Simulation summary

## gas-phase reaction Sn(NHMe)4 → SnH(NHMe)3 + HN=CH2
transition-state theory on ωB97M-V//PBE0-D3(BJ) results
remark: not checked against measurements
log10 of the high-pressure rate constant in s⁻¹ (200 °C): -12.9
log10 of the high-pressure rate constant in s⁻¹ (300 °C): -8.3
log10 of the high-pressure rate constant in s⁻¹ (400 °C): -5.1

## gas-phase reaction InCl2(NMe2) → InHCl2 + MeN=CH2
transition-state theory on ωB97M-V//PBE0-D3(BJ) results
remark: not checked against measurements
log10 of the high-pressure rate constant in s⁻¹ (200 °C): -4.9
log10 of the high-pressure rate constant in s⁻¹ (300 °C): -1.7
log10 of the high-pressure rate constant in s⁻¹ (400 °C): 0.6

## the gas-phase reaction P(NiPr2)3 → P(NHiPr)(NiPr2)2 + propene
transition-state theory on ωB97M(2)//PBE0-D3(BJ) results
remark: not checked against measurements
log10 of the high-pressure rate constant in s⁻¹ (200 °C): -16.5
log10 of the high-pressure rate constant in s⁻¹ (300 °C): -11.3
log10 of the high-pressure rate constant in s⁻¹ (400 °C): -7.5

## gas-phase reaction SbH2(vinyl) → SbH3 + C2H2
transition-state theory on ωB97M-V//PBE0-D3(BJ) results
remark: not checked against measurements
log10 of the high-pressure rate constant in s⁻¹ (200 °C): -21.6
log10 of the high-pressure rate constant in s⁻¹ (300 °C): -15.3
log10 of the high-pressure rate constant in s⁻¹ (400 °C): -10.9

## gas-phase reaction SiMe3(OiPr) → SiHMe3 + Me2CO
transition-state theory on r2SCAN-D4//PBE0-D3(BJ) results
remark: not checked against measurements
log10 of the high-pressure rate constant in s⁻¹ (200 °C): -17.8
log10 of the high-pressure rate constant in s⁻¹ (300 °C): -12.4
log10 of the high-pressure rate constant in s⁻¹ (400 °C): -8.6

## gas-phase reaction ZnCl(OiPr) → ZnCl(OH) + propene
transition-state theory on PBE0-D3(BJ) results
remark: not checked against measurements
log10 of the high-pressure rate constant in s⁻¹ (200 °C): -13.0
log10 of the high-pressure rate constant in s⁻¹ (300 °C): -8.2
log10 of the high-pressure rate constant in s⁻¹ (400 °C): -4.8

## the gas-phase reaction GaH2(SiMe3) → GaH + SiHMe3
transition-state theory on ωB97M(2)//PBE0-D3(BJ) results
remark: not checked against measurements
log10 of the high-pressure rate constant in s⁻¹ (200 °C): -3.5
log10 of the high-pressure rate constant in s⁻¹ (300 °C): -0.7
log10 of the high-pressure rate constant in s⁻¹ (400 °C): 1.2

## gas-phase reaction BiH2(NEt2) → BiH2(NHEt) + C2H4
transition-state theory on PBE0-D3(BJ) results
remark: not checked against measurements
log10 of the high-pressure rate constant in s⁻¹ (200 °C): -12.3
log10 of the high-pressure rate constant in s⁻¹ (300 °C): -7.8
log10 of the high-pressure rate constant in s⁻¹ (400 °C): -4.6

## gas-phase reaction GaCl2(OiPr) → GaHCl2 + Me2CO
transition-state theory on r2SCAN-D4//PBE0-D3(BJ) results
remark: not checked against measurements
log10 of the high-pressure rate constant in s⁻¹ (200 °C): 1.0
log10 of the high-pressure rate constant in s⁻¹ (300 °C): 3.1
log10 of the high-pressure rate constant in s⁻¹ (400 °C): 4.6

## gas-phase reaction BiH2(NH2) → BiH + NH3
transition-state theory on ωB97M(2)//PBE0-D3(BJ) results
remark: not checked against measurements; the products need a change of spin
log10 of the high-pressure rate constant in s⁻¹ (200 °C): -4.0
log10 of the high-pressure rate constant in s⁻¹ (300 °C): -1.0
log10 of the high-pressure rate constant in s⁻¹ (400 °C): 1.2

## gas-phase reaction La(nPr)3 → LaH(nPr)2 + propene
transition-state theory on ωB97M-V//PBE0-D3(BJ) results
remark: not checked against measurements; the saddle lies below the separated products
log10 of the high-pressure rate constant in s⁻¹ (200 °C): 5.2
log10 of the high-pressure rate constant in s⁻¹ (300 °C): 6.7
log10 of the high-pressure rate constant in s⁻¹ (400 °C): 7.8

## gas-phase reaction Bi(NEt2)3 → BiH(NEt2)2 + EtN=CHMe
transition-state theory on r2SCAN-D4//PBE0-D3(BJ) results
remark: not checked against measurements
log10 of the high-pressure rate constant in s⁻¹ (200 °C): -8.1
log10 of the high-pressure rate constant in s⁻¹ (300 °C): -4.3
log10 of the high-pressure rate constant in s⁻¹ (400 °C): -1.6

## gas-phase reaction BCl2(OEt) → BHCl2 + MeCHO
transition-state theory on PBE0-D3(BJ) results
remark: not checked against measurements
log10 of the high-pressure rate constant in s⁻¹ (200 °C): -12.5
log10 of the high-pressure rate constant in s⁻¹ (300 °C): -8.0
log10 of the high-pressure rate constant in s⁻¹ (400 °C): -4.8

## gas-phase reaction GaCl2(NEt2) → GaCl2(NHEt) + C2H4
transition-state theory on r2SCAN-D4//PBE0-D3(BJ) results
remark: not checked against measurements
log10 of the high-pressure rate constant in s⁻¹ (200 °C): -17.0
log10 of the high-pressure rate constant in s⁻¹ (300 °C): -11.6
log10 of the high-pressure rate constant in s⁻¹ (400 °C): -7.8

## gas-phase reaction GaH2(OH) → GaH + H2O
transition-state theory on r2SCAN-D4//PBE0-D3(BJ) results
remark: not checked against measurements
log10 of the high-pressure rate constant in s⁻¹ (200 °C): -11.5
log10 of the high-pressure rate constant in s⁻¹ (300 °C): -7.1
log10 of the high-pressure rate constant in s⁻¹ (400 °C): -3.9

## gas-phase reaction Zr(NMe2)3(NEt2) → ZrH(NMe2)3 + EtN=CHMe
transition-state theory on ωB97M-V//PBE0-D3(BJ) results
remark: not checked against measurements; the saddle lies below the separated products
log10 of the high-pressure rate constant in s⁻¹ (200 °C): -4.0
log10 of the high-pressure rate constant in s⁻¹ (300 °C): -1.0
log10 of the high-pressure rate constant in s⁻¹ (400 °C): 1.1